Simulation summary

DFT-PBEsol gives AlMgB4 (space group P6/mmm) (2/2 superlattice) a volume per atom of 8.9 Å³ per atom. DFT-PBEsol predicts that Sn3Ba2O8 (space group C2/m) ((001) biaxial strain, ε = -0.75%) has a volume per atom of 16.0 Å³ per atom. AM05 predicts that WMo (space group Fd-3m) has a DOS within ~0.2 eV of E_F of 0.550 states/eV per atom and a structural energy difference relative to the Cmmm form of -3.60 meV/atom. DFT-PBEsol gives Al2Nb3 (space group P4/mbm) a volume per atom of 16.8 Å³ per atom.